| Crystal | Space group | Case | Functional | Remark | Result |
|---|---|---|---|---|---|
| CHC adsorbed on Ru(10-15) | - | A = 1.35 nm² | rev-vdW-DF2 | - | work function at an adsorbate density of 8.9 nm⁻² 3.93 eV; average net Bader charge on each adsorbate at 8.9 nm^-2 -0.61 e |
| rhodium metal (Rh) | Fm-3m, No. 225 | freestanding 1.21 nm thick membrane with (110) surface orientation, made, thickness: 9 atomic layers, adsorbate: O (ordered, top side only), coverage: 9.8 atoms/nm² | r2SCAN meta-GGA | this method missed its lab check on elements' work functions; magnetic here, unlike the bulk, perhaps spuriously | work function Φ averaged over both faces 5.94 eV |
| cobalt disilicide (CoSi2) | Fm-3m, No. 225 | freestanding 0.38 nm thick membrane with (110) surface orientation, made, 2 monolayers | PBEsol on rescaled r2SCAN geometries | this method missed its lab check on elements' work functions | electron work function 4.87 eV |
| molybdenum phosphide (MoP) | P-6m2, No. 187 | freestanding 0.84 nm thick membrane with (10-10) surface orientation, made, asymmetric slab of 6 atomic layers, ordered N adlayer (9.7 atoms/nm²) on the P-terminated top surface | RPBE on rescaled r2SCAN geometries | this method missed its lab check on elements' work functions | work function Φ averaged over both faces 4.49 eV |
| adlayer of tmeda on Ni/Si-terminated NiSi(111) | - | 1.54 nm² cell, tmeda: tetramethylethylenediamine | rev-vdW-DF2 | - | work function at an adsorbate density of 2.6 nm⁻² 2.04 eV; average net Bader charge on each adsorbate at 2.6 nm^-2 -0.06 e |
| bare TiN(100) | - | inhibitor layer of butanal (bound by butanal → C4H7O* + ½ H2), 1.78 nm² cell, 0.6 molecules per nm² | r2SCAN+rVV10 | - | E_vac − EF 3.02 eV |
| niobium disilicide (NbSi2) | P6_222, No. 180 | freestanding 0.44 nm thick membrane with (0001) surface orientation, made, 2 monolayers | r2SCAN meta-GGA | this method missed its lab check on elements' work functions | electron work function 4.35 eV |
| one Co atom on free-standing monolayer 1H-NbS2 with two S vacancies, one in each face and as close as they can be | - | where it lands, in a periodic sheet of 46 atoms | rev-vdW-DF2 | - | φ on the metal-atom side 5.99 eV |
| an adlayer of chd on Ir(211) | - | 1.82 nm² cell, chd: 1,3-cyclohexadiene | rev-vdW-DF2 | - | work function at an adsorbate density of 2.2 nm⁻² 3.96 eV; average net Bader charge on each adsorbate at 2.2 nm^-2 -0.14 e; work function at an adsorbate density of 2.7 nm⁻² 3.84 eV; average net Bader charge on each adsorbate at 2.7 nm^-2 -0.19 e; work function at an adsorbate density of 3.3 nm⁻² 3.88 eV; average net Bader charge on each adsorbate at 3.3 nm^-2 -0.22 e |
| Mo (110), bare | - | inhibitor layer of 1,3-dimethylimidazol-2-ylidene (bound by IMe → C5H7N2* + ½ H2), supercell area 1.54 nm², surface density 0.7 molecules per nm² | r2SCAN+rVV10 | - | E_vac − EF 3.94 eV |
| elemental silver (Ag) | Fm-3m, No. 225 | freestanding 0.73 nm thick membrane with (110) surface orientation, made, 5 monolayers | RPBE on rescaled r2SCAN geometries | this method missed its lab check on elements' work functions | electron work function 3.99 eV |
| an adlayer of atomic Cl on Si-terminated HfSi(210) (axes b < c < a) | - | 1.07 nm² cell | rev-vdW-DF2 | - | work function at an adsorbate density of 0.9 nm⁻² 4.91 eV; average net Bader charge on each adsorbate at 0.9 nm^-2 -0.62 e; work function at an adsorbate density of 3.7 nm⁻² 5.96 eV; average net Bader charge on each adsorbate at 3.7 nm^-2 -0.58 e; work function at an adsorbate density of 5.6 nm⁻² 5.82 eV; average net Bader charge on each adsorbate at 5.6 nm^-2 -0.61 e |
| CuAl2 | I4/mcm | free-standing 0.99 nm thick (110) film, 9 atomic layers, both faces Al-terminated and cut 1.35 Å above the next Al layer, with 4.9 O atoms/nm² adsorbed in an ordered layer on the top face | RPBE on rescaled r2SCAN geometries | this method missed its lab check on elements' work functions | work function Φ averaged over both faces 4.80 eV |
| pseudomorphic Rh on Re(0001) | - | 2 monolayers | r2SCAN+rVV10 | - | E_vac − EF 5.28 eV; shortest adlayer–Re(substrate) interatomic distance, first adlayer 2.64 angstrom; Bader charge per atom in the first layer -0.13 e; size of the outermost atomic layer's Hirshfeld spin moment, per atom 0.91 μB; d-band center of the top layer relative to the Fermi level -1.71 eV |
| W (110), bare | - | inhibitor layer of 1-hexene (bound by BuCHCH2 → C6H11* + ½ H2), supercell area 1.48 nm², surface density 0.7 molecules per nm² | r2SCAN+rVV10 | - | E_vac − EF 4.12 eV |
| Zn lattice-matched in-plane to an Al(111) substrate | - | 1 ML coverage | r2SCAN+rVV10 | - | E_vac − EF 4.40 eV; shortest adlayer–Al(substrate) interatomic distance, first adlayer 2.77 angstrom; size of the outermost atomic layer's Hirshfeld spin moment, per atom 0.00 μB |